PBEsol predicts that chalcopyrite zinc silicon arsenide has a formation energy of -0.14 eV/atom. In experiments on it, the formation enthalpy is -92.9 kJ/mol. BLYP predicts that the (110) surface of TiAuCu2 (P4/mmm) (4.5 Å film) has a work function of 3.82 eV.